First-principles data

N on O's site next to Sc on Hf's site in monoclinic HfO2 (P21/c) (charge +1, spin 1/2, on the O site with 3 Hf at a mean 2.08 Å, about C1 symmetry, nucleus: Hf with 7 O at 2.03 to 2.25 Å, 3.09 Å from the atom with the most spin) was studied in PBEsol on HSE06 geometries, where its Voronoi atomic spin population ρ equals 0.013 electrons.
Within r2SCAN meta-GGA, diffusion of F along the fcc Rh Σ5 (210)[001] symmetric tilt GB (remark: this method missed its lab check) is found to have a Q along [001] (formation + migration) of 0.77 eV, a Q along [1-20] (formation + migration) of 1.13 eV, an activation energy in the easiest direction minus the bulk value of -1.69 eV and a minimum Q$_{gb}$ plus segregation energy, relative to lattice diffusion of -3.06 eV.
Within r2SCAN on r2SCAN+rVV10 geometries, a C atom (bonded to 3 H and F) of intact adsorbed CH3F on pristine TiN (100) facet (areal coverage of 0.86 per square nanometer) is found to have an atoms-in-molecules (AIM) charge on C in the ground state of 0.43 e.
An O atom (bonded to 1 In and 3 Zn at 1.89 to 2.10 Å) in a-InZnO (In:Zn = 1:3) (quenched, defect-free, sample ID 7) was studied in r2SCAN with semicore states (remark: such values missed their lab check; a learned potential made the glass), where its ¹⁷O C_Q equals -3.83 MHz.
Within HSE06 on r2SCAN+rVV10 geometries, Mn dopant on the Zn sublattice at the (21-30)-plane 180° domain wall in wurtzite ZnO (IDB*, kink density 1 per 2.5 cells, wall displacement via kink migration, charge 0, wall coverage one defect per 89 Å²) (remark: not checked against measurements) is found to have a defect–wall interaction energy, with attraction counted as positive of 0.007 eV and an abs(E$_{domain}$ 1 − E$_{domain}$ 2) of the defect of 0.001 eV.
Mo on Sn's site in rutile SnO2 (P42/mnm) (charge 0, spin 1, about C2h symmetry) was studied in HSE06 hybrid DFT, where its total net spin on molybdenum atoms equals 1.62 electrons, its total net spin on oxygen atoms equals 0.32 electrons and its total net spin on tin atoms equals 0.06 electrons.
Within rev-vdW-DF2, the band of the Zn-O stretch of O bonded to Hf and Zn (mixed with the bend of OH bonded to Hf and Si; the lower in wavenumber of 2 such; one mode per cell) at the reacting site after the step Hf-O-H* + ZnEt2 → Hf-O-ZnEt* + C2H6 (earlier: HfCl4 binds at O-H and loses Cl as HCl, then H2O replaces the grafted group's Cl with OH, releasing HCl (three times)) on α-cristobalite SiO2(101) with 4.9 single silanols per nm² (1.6 nm² cell) (remark: such values missed their lab check in r2SCAN+rVV10; the product may have lower forms; less sure, as it couples to atoms that were held) is found to have a harmonic frequency ω of 455 1/cm.
one Zr adatom at the triangular-microfaceted B step of the Pt(111) surface was studied in transition-state theory on r2SCAN+rVV10 with PBEsol's prefactor (remark: this method missed its lab check on barriers; the adatom is metastable, as it's lower once it enters or rearranges the surface; the slab's magnetism may be an artefact), where its step-down hop rate per path at 25 °C equals 96 s⁻¹, its step-down hop rate per path at 100 °C equals 11000 s⁻¹, its step-down hop rate per path at 250 °C equals 2.7e+06 s⁻¹ and its step-down hop rate per path at 400 °C equals 5.5e+07 s⁻¹.
A kink in the [1-11]-oriented step on the (110) surface of Ru-Al compound RuAl (Pm-3m, no. 221) (ideal (1×1) termination, via the high-index (6 5 -2) and (10 7 -2) faces with a kink every 8.6 and 12.0 Å and 8.0- and 8.9-Å-wide terraces, averaged over its four kinds of kink) was studied in RPBE on rescaled PBEsol geometries (remark: the same calculation in r2SCAN+rVV10 missed its lab check; not converged with the slab's thickness or the k-mesh; negative in at least one functional, perhaps from numerical error or the kinks' interaction; may include a rearrangement that the flat terrace's cell can't make), where its kink energy equals 218 meV.
An O atom (bonded to 1 Ga and 2 Zn; to 1 Ga and 3 Zn without the defect; 2.90 Å from the defect) at an O vacancy with one H 3.6 Å away (charge -1; as H on metal; the missing O was bonded to 2 In and 2 Zn; the metals nearest to the vacant site are In at 1.8 Å, In at 2.1 Å, Zn at 2.3 Å, Zn at 2.4 Å and In at 3.5 Å) in a-In–Ga–Zn–O with cation ratio In:Ga:Zn = 1:1:4 was studied in HSE06 on r2SCAN geometries (remark: such values missed their lab check; a learned potential made the glass; it may ionize in a larger cell; metals trap two of the electrons, and in HSE06 such forms are almost never as stable as charge +1; the sign means little, as η is near 1), where its ¹⁷O C_Q equals 4.35 MHz.
An F atom (bonded to C; F-C 1.30 Å; one of 2 alike) of intact adsorbed hexafluorobutadiene on bare AlN(10-10) (coverage 1.08 per nm²) was studied in r2SCAN+rVV10 (remark: at best metastable, as a reacted form is lower), where its z coordinate relative to the highest non-hydrogen atom of the slab without adsorbate equals 4.2 angstrom.
Within r2SCAN+rVV10, SF$_{6}$ on GaN(0001) terminated by a 3:1 mix of OH and H$_{2}$O on the top Ga atoms (non-dissociative adsorption, θ = 0.95 nm⁻²) (remark: not checked against measurements; the slab has an unscreened polarization field; the surface is metastable, as it has a lower form) is found to have a binding energy to the surface (negative if bound) of -0.24 eV.
Within DFT (PBEsol), AlAs (F-43m) (in shear on (001) along [110], other stresses relaxed) is found to have a true (Cauchy) shear stress when sheared by 35% of 9.87 GPa.
The Mg$_{\mathrm{Al}}$–Ga$_{\mathrm{Al}}$ pair in theta-Al$_{2}$O$_{3}$ (C2/m, no. 12) (charge 0, spin 1/2, on the Al site with 4 O at a mean 1.77 Å and the Al site with 6 O at a mean 1.93 Å, about C1 symmetry, nucleus: O with 2 Al at 1.72 to 1.73 Å and 1 Mg at 1.96 Å, 2.87 Å from the atom with the most spin) was studied in r2SCAN on HSE06 geometries (remark: HSE06, which gave the structure, may spread the hole too far; in a test radical the isotropic part was over 25% off the all-electron value), where its isotropic ¹⁷O hyperfine constant A$_{iso}$ equals -8.45 MHz and its anisotropic part b of the ¹⁷O hyperfine interaction (A∥ = a$_{iso}$ + 2b) equals -9.89 MHz.
Within HSE06 hybrid DFT, the Co$_{\mathrm{i}}$–Sn$_{\mathrm{Si}}$ pair in Si (charge +1, spin 1, about C2v symmetry, nucleus: Si with 4 Si at 2.35 to 2.36 Å, 4.53 Å from the atom with the most spin, mean of 4 alike) is found to have a Voronoi atomic spin population ρ of 0.007 electrons, a s-projected spin magnetization within the atom's PAW sphere of 0.001 electrons and a p-projected spin magnetization within the atom's PAW sphere of 0.003 electrons.
Within r2SCAN+rVV10, a surface O atom (bonded to 2 Ta; 2.0 Å below the adsorbate-free surface's top heavy atom) beside the adsorbed product of the step O-Zr(C5H5)(NMe2)2* + H2O → O-Zr(C5H5)(NMe2)(OH)* + HNMe2 (earlier: ZrCp(NMe2)3 binds at O-H and loses NMe2 as HNMe2) on amorphous Ta2O5 with 4.7 OH per nm² (coverage 0.79 per nm²) (remark: one small patch, and a learned potential made the glass; the surface is metastable, as it has a lower form; the product may have lower forms) is found to have a minimum bond distance r$_{min}$(O–Ta) of 1.90 angstrom and a maximum O–Ta bond length of 1.94 angstrom.
Within B3LYP-D4/C-PCM, the wet-etch step in which aqueous F⁻ together with NH$_{4}$⁺ breaks the Si-N bond of Si(CH$_{2}$SiH$_{3}$)(OH)$_{2}$-NHSiH$_{3}$ (cluster model for SiCN) (3 more waters included explicitly, 1 mol dm⁻³ etchant with its components already associated, proceeds associatively) (remark: this method missed its lab check; ωB97M-V's Si-N barriers are far below those from measured etch rates) is found to have a G(top) − G(bottom) at 25 °C for the two points that set the ωB97M-V barrier of 69.8 kJ/mol.
Cu-for-Ta substitution in amorphous TaB$_{2}$ (avg. over sites) was studied in r2SCAN meta-GGA (remark: not checked against measurements; a learned potential made the glass; some hops differ from the host atom's; only 2 sites gave a value; sites were chosen for an easy hop of the host's atom), where its vacancy binding energy, E$_{b}$, with a neighbouring Ta vacancy (positive if attractive) equals -0.05 eV.
Te$_{\mathrm{i}}$ in cadmium telluride (CdTe) (M$_{tot}$ = 1 μ_B at q = +1, M$_{tot}$ = 0 μ_B at q = 0) was studied in HISS, where its generalized coordinate change ΔQ, charge states +1/0 equals 9.78 amu^½ Å and its ΔR$_{max}$ between charge states +1 and 0 equals 0.37 angstrom.
Within r2SCAN meta-GGA, interstitial O in amorphous Ga-Zn oxide (Ga:Zn = 5:1) (at a site where it rests at charge 0 as a peroxide ion, with O bonded to Ga at 2.00 Å, Zn at 2.32 Å, and O bonded to Ga at 1.89 Å, Ga at 1.93 Å, Fermi level at the conduction band minimum, against ½O2) (remark: a learned potential made the glass; not checked against measurements, and a related check on crystals missed; a single hole may be bound too weakly; one site in one model) is found to have a defect formation energy E^f[X^q] for q = -1 of -0.56 eV.
the aqueous reaction H2O + H12OSi6 (SMILES O[SiH]1[SiH2][SiH2][SiH2][SiH2][SiH2]1) → SiH(OH)2(SiH2SiH2SiH2SiH2SiH3) (undissociated molecules at 1 mol/L in pure water, no explicit solvent) was studied in LC-ωPBE-D3(BJ)/SMD//B3LYP-D4 (remark: checked against only a few measurements), where its ΔG of reaction (25 °C) equals -66.0 kJ/mol.
the reactant complex of the gas-phase oxidative addition Ru(acac)2(CO) + N2H4 → Ru(acac)2(NH2)2(CO) (singlet; acac: acetylacetonate) was studied in r2SCAN-D4//ωB97X-D3(BJ) (remark: not checked against measurements), where its H$_{rel}$ (298 K, separated reactants as zero) equals -143.7 kJ/mol.
Within RPBE on r2SCAN geometries, the recoil ejection of N from the surface of initially bare Cu(111), then modified (added N: 9.1 per nm²) (kick along the outward normal to the N atom, which has 3 N-Cu bonds to the surface and is outermost, 0.66 nm² cell at 0 K) (remark: the same calculation in r2SCAN missed its lab check on differences between elements' cohesive energies) is found to have a frozen-geometry removal energy E$_{rem}$ of neutral N of 5.08 eV.
Within a collision-limit estimate on ωB97M(2)//PBE0-D3(BJ), the gas-phase reaction Mo(PF3)5 → Mo(PF3)4 + PF3 (remark: not checked against measurements) is found to have a log₁₀ of the upper-bound high-pressure-limit rate coefficient in s⁻¹ at 200 °C of 0.3, a log₁₀ of the upper-bound high-pressure-limit rate coefficient in s⁻¹ at 300 °C of 3.5 and a log₁₀ of the upper-bound high-pressure-limit rate coefficient in s⁻¹ at 400 °C of 5.8.